DFT results

According to r2SCAN meta-GGA, the (001) surface of Hf3C2N [Immm] has a surface energy σ of 1.76 J/m^2. At the DFT (PBEsol) level, Ba2HfZrO6 [Fm-3m] shows a K0 of 166 GPa.